Q: What does HSE06 give for Li₃TlCl₆ [R3]?
A: The computed band-gap energy is 3.51 eV.

Q: What does r2SCAN give for Sr2AgIn3Al4 [P-4m2]?
A: The plasma energy is 4.14 eV, the square root of the mean-square Fermi velocity is 7.66 ×10⁵ m/s, the ρ·λ is 23.3 ×10⁻¹⁶ Ω m², the lowest free-carrier plasma energy is 1.71 eV, the largest principal plasma frequency is 4.93 eV and the product of bulk resistivity and mean free path (ρ0λ) along the optimal axis is 16.8 ×10⁻¹⁶ Ω m².

Q: What does r2SCAN give for Ag₂SiF₈ [C2/m]?
A: The average spin moment per Ag atom including induced moments is 1 μ_B.

Q: What does r2SCAN+rVV10 give for OsBrCl6 [C2/c]?
A: The Néel temperature is 38 K, the mean-field ordering temperature is 54 K, the Curie–Weiss θ is -58 K, the spin-wave bandwidth is 9.6 meV, the fastest spin-wave speed is 7.1 km/s and the minimum spin-wave velocity is 3.4 km/s.